Simulation summary

BaAg2SnO4 (space group I222) was studied in HISS, where its theoretical minimum direct band gap equals 2.908 eV. KRhSe2 (space group R3m) was studied in HSE06 hybrid DFT, where its theoretical minimum direct band gap equals 1.997 eV. Ba3STe2 (space group I4/mmm) was studied in PET-MAD-S 1.6 (machine-learned potential), where its enthalpy of formation equals -2.2 eV atom⁻¹. CaBe5P4 (space group P-3m1) was studied in HSE06 hybrid DFT, where its mean atomic volume equals 14 Å³ per atom.